Calculated properties

Crystal & System & Functional & Remark & Electronic energy of the first transition state relative to the separated reactants (Si-O forms) [kJ/mol] & Electronic energy of the first intermediate relative to the separated reactants (with the bond whole) [kJ/mol] & Electronic energy of the second transition state relative to the separated reactants (Si-Si breaks) [kJ/mol] & Electronic energy of the second intermediate relative to the separated reactants (with the bond broken and nothing in its place) [kJ/mol] & Electronic energy of the third transition state relative to the separated reactants (Si-O forms, O-O breaks and H transfer) [kJ/mol] & Electronic energy of the product complex relative to the separated reactants [kJ/mol] \\
\hline
Si(SiH3)3-SiH3 + HO2⁻ reaction in water (Si–Si bond oxidation, silicon cluster model) & 3 further explicit waters, etchant at 1 mol/L, multistep oxidation & ωB97M-V/SMD//B3LYP-D4 & this method missed its lab check & -27.5 & -42.9 & -28.9 & -54.3 & -25.7 & -525.4 \\